Compound, Space group, Case, Theory, Calculated energy gap [eV], experiment
Ga2Se3, "C2/m, #12", "freestanding sheet, 2L", HISS, 2.35, "bulk Ga2Se3 (β, Cc): band gap 2.04 eV (77 K, indirect, electroabsorption)"